Simulation summary

compound & space group & case & method & surface energy per unit area [J/m^2] \\
\hline
HfPdSi2 (010) & No. 26 & slab thickness = 20.9 Å & r2SCAN & 2.56 \\